Calculations on the (001) surface plane of Co2PtNi2 (space group C2/m) (4.0 Å film) with DFT-r2SCAN yield an electron work function of 4.3 eV.
With DFT-PBEsol, we obtain for Co2Pt4AuCu (space group P4mm) an enthalpy of formation of -0.1 eV/atom.